First-principles data

According to r2SCAN+D4, the neutral Ca vacancy ($\mathrm{V_{Ca}}$) in CaIn$_{2}$O$_{4}$ [Cmcm, #63] (supercell of 28 atoms) has a net spin moment of the cell of 2 μB and a largest spin moment on one atom of 0.583 μB.
According to GGA-PBEsol, the neutral Ag vacancy ($\mathrm{V_{Ag}}$) (next to 8 Ag and 4 Au) in Au$_{2}$Ag$_{7}$InSn$_{2}$ [Amm2, #38] (relative to the pure elements, supercell of 36 atoms) has a defect formation energy of 1.0 eV.